Calculated properties

Crystal, Space group, Theory, Volume per atom [Å^3/atom]
ordered YRe₂Si₀.₅Ge₀.₅C, Amm2, rev-vdW-DF2, 16
Al2 Co1 Ru1, P4/mmm, PET-MAD-S 1.6 (machine-learned potential), 12
C2 Hf1 Si1, R3m, DFT-PBE, 13
CoPtSi2, Pmc21, DFT-PBEsol, 13
L12 Fe₃Ni, -, PET-OMat-S (machine-learned potential), 10
Hf1 S2 Se2 Sn1, P2/m, PET-OMat-S+D3(BJ) (machine-learned potential), 24
HfSnS4, P-421m, SevenNet-l3i5 (machine-learned potential), 23
Ge1 Si4 Sn1, P1̄, GFN1-xTB (tight binding), 24
Hf1 O8 Si2 Sn1, I4̄, MACE-MPA-0 (machine-learned potential), 10
Re3Ir, I4/mmm, DFT-PBEsol, 14
MnFeB8, P2/m, MACE-MPA-0 (machine-learned potential), 7
ordered Mg₀.₅Cd₀.₅S₀.₅Se₀.₅, P3m1, MACE-MPA-0 (machine-learned potential), 27